Mo [Im-3m], Cu_Mo + H_i defect complex, cell with 108 lattice sites, defect–defect distance 2.79 Å, 2 bridging host atoms, H 4-fold coordinated to Mo / RPBE on rescaled r²SCAN geometries (remark: not checked against measurements) / binding energy Eb (positive values indicate an attractive interaction) 0.144 eV
Cu [Fm-3m], Ni-Cl pair (Ni on Cu's site and Cl on Cu's site), 108-site supercell, 2.24 Å apart, on lattice sites 2.53 Å apart, sharing 4 host neighbours / RPBE on rescaled r²SCAN geometries (remark: the same calculation in r2SCAN missed its lab check on indium's pairs in Cu and Ag) / binding energy Eb (positive values indicate an attractive interaction) -0.009 eV